crystal, symmetry, functional, computed smallest direct gap [eV], calculated density [g/cm^3], signed distance to the hull of all other phases (positive above) [meV per atom]
Al3F11, "P21/c, no. 14", PBE0, 8.25, 3.13, 20